Calculations on the Si_B–V_N center in cubic BN (charge +1, spin 1/2, about Cs symmetry, nucleus: B with 4 N at 1.56 to 1.57 Å, 2.49 Å from the atom with the most spin, mean of 2 alike) with HSE06 hybrid DFT (remark: in a test radical the isotropic part was over 25% off the all-electron value) yield a smallest-magnitude ¹¹B A-tensor principal component of 6.81 MHz, a boron-11 HFC principal value (second largest in magnitude) of 7.14 MHz, a largest-magnitude principal value of A(¹¹B) of 11.0 MHz and a core-polarization correction to the ¹¹B Fermi-contact hyperfine coupling of -1.04 MHz.